Computed values

formula  method  remark  refractive index at 633 nm
Zn0.5Hf0.28In0.22O1.39 glass  r²SCAN with HSE06's shift  a learned potential made the glass  2.050
Si-N-B glass (30 at.% N and 8 at.% B, balance Si, ρ = 2.474 g/cm³)  r²SCAN with HSE06's shift  a learned potential made the glass; this method failed a lab check: refractive index  3.598